Simulation summary

Task: estimate the PBEsol result for gallium incorporated on the selenium sublattice in ClEuO3Se (Pnma) (substituted fraction x = 1/4).
Answer: lattice parameter along the a axis 7.409 Å, unit-cell parameter b 7.027 Å, c-axis lattice parameter 8.824 Å, mean dopant–neighbour distance over the 3 closest atoms 1.827 Å and ΔV/V (per-atom volumes) 0.664 %

Q: What does HLE16 give for Ge substituting for Cd in MgCdZn2O4 (I-4) (1 in 5)?
A: The calculated widest band gap in the vicinity of the Fermi level is 2.533 eV and the calculated HOMO-LUMO energy gap ΔEHL is 0.000 eV.

Q: What does r²SCAN give for Ag4BaPd2 (I4/mmm)?
A: The lattice parameter along the a axis is 7.104 Å, the c-axis lattice parameter is 5.552 Å, the D_calc is 9.264 g/cm^3, the average nearest-neighbour interatomic distance is 2.816 Å and the shortest nearest-neighbor distance is 2.775 Å.

Task: estimate the r2SCAN+rVV10 result for the (110) surface of Ti2CrRh (P4/mmm) (6.4 Å film).
Answer: magnetic moment 0.55 μ_B/atom